{"compound": "otherwise H-covered Si (001)-2×1 surface with −3.0% in-plane lattice strain", "system": "reaction Cl* + H* → HCl(g) (recombinative desorption; both atoms leave one Si atom) with both atoms from the first of two neighbouring top atoms that aren't dimerised (SiH-Cl and SiH-H), surface cell area 2.22 nm²", "method": "transition-state theory on HSE06-D3(BJ)//r2SCAN+rVV10", "remark": "r2SCAN+rVV10 missed its lab check on barriers", "log10 of the rate constant in s⁻¹ at 400 °C": -5.1, "log10 of the rate constant in s⁻¹ at 600 °C": -0.7, "log10 of the rate constant in s⁻¹ at 800 °C": 2.0, "log10 of the rate constant in s⁻¹ at 1000 °C": 3.9}
{"compound": "α-cristobalite SiO2(101) with 4.9 single Si-OH groups per nm²", "system": "reaction O-AlEt2* + H2O → O-AlEt(OH)* + C2H6 (co-reactant's ligand exchange; following O-H* + AlEt3 → O-AlEt2* + C2H6; the grafted Al is bonded to one O and one OH of the surface), surface cell area 1.63 nm²", "method": "transition-state theory on RPBE//r2SCAN+rVV10", "remark": "r2SCAN+rVV10 missed its lab check on barriers", "log k (base 10, s⁻¹) referenced to the adsorbed state, T = 400 °C": 7.8}